Calculated properties

Calculations on the Sc$_{5}$ZrAu$_{4}$(110) surface [P4/mmm] (7.0 Å slab) with HSE06 hybrid DFT yield a density of states within about 0.2 eV of the Fermi level of 0.703 states/eV per atom.
With DFT-LDA, we obtain for the (110) surface of Mg5La4Y [P4/mmm] (11.0 Å film) (remark: doubtful) a density of states within about 0.2 eV of the Fermi level of 1.243 states/eV per atom.
With DFT-LDA, we obtain for the Pd$_{3}$In$_{2}$Sb(100) surface [Cmcm] (12.2 Å slab) a density of states within about 0.2 eV of the Fermi level of 0.516 states/eV per atom.
With r2SCAN+rVV10, we obtain for the LaNiGe$_{2}$(001) surface [Pnma] (10.5 Å slab) a density of states within about 0.2 eV of the Fermi level of 0.573 states/eV per atom.
Calculations on the LuLaO$_{2}$(11-20) surface [R-3m] (10.1 Å slab) with WC yield a density of states within about 0.2 eV of the Fermi level of 0.442 states/eV per atom.
With HSE03, we obtain for the Ti$_{2}$TaSi$_{6}$(001) surface [C222] (6.5 Å slab) a density of states within about 0.2 eV of the Fermi level of 0.750 states/eV per atom.
Calculations on Pt8Ni [I4/mmm] with DFT (PBEsol) yield a density of states within about 0.2 eV of the Fermi level of 1.599 states/eV per atom, a spin polarisation near the Fermi level of -27.89 %, a shear modulus (Hill average) of 83.03 GPa, a Young's modulus (Hill average) of 226.7 GPa, an elastic constant C11 of 401.0 GPa and an elastic constant C12 of 198.6 GPa.
With optPBE-vdW, we obtain for W$_{4}$Mo$_{3}$ [R3m] a density of states within about 0.2 eV of the Fermi level of 0.527 states/eV per atom.
With DFT (PBEsol), we obtain for the Nb$_{3}$WC$_{4}$(11-20) surface [R-3m] (4.7 Å slab) a density of states within about 0.2 eV of the Fermi level of 0.574 states/eV per atom.
With r2SCAN meta-GGA, we obtain for the CaLaPd$_{2}$As$_{2}$(11-20) surface [P-3m1] (6.4 Å slab) a density of states within about 0.2 eV of the Fermi level of 0.765 states/eV per atom.
With HSE06 hybrid DFT, we obtain for the AuAg$_{2}$Sn(100) surface [I-4m2] (6.5 Å slab) a density of states within about 0.2 eV of the Fermi level of 0.264 states/eV per atom.
Calculations on Ti2C [P-3m1] with r2SCAN meta-GGA yield a density of states within about 0.2 eV of the Fermi level of 0.709 states/eV per atom and a mean Fermi velocity of 2.688 10⁵ m/s.
Calculations on the (001) surface of rock-salt InSe [Fm-3m] (8.7 Å film) with r2SCAN+SOC yield a density of states within about 0.2 eV of the Fermi level of 0.392 states/eV per atom.
With DFT (PBEsol), we obtain for the Zr$_{2}$Rh$_{2}$In(100) surface [P4/mbm] (7.5 Å slab) a density of states within about 0.2 eV of the Fermi level of 0.683 states/eV per atom.
Calculations on the (100) surface of Rh3Al [I4/mmm] (5.7 Å film) with HSE06 hybrid DFT yield a density of states within about 0.2 eV of the Fermi level of 0.562 states/eV per atom.
With DFT-LDA, we obtain for the Ti$_{4}$AuIn$_{3}$(110) surface [P4/mmm] (10.4 Å slab) a density of states within about 0.2 eV of the Fermi level of 1.239 states/eV per atom.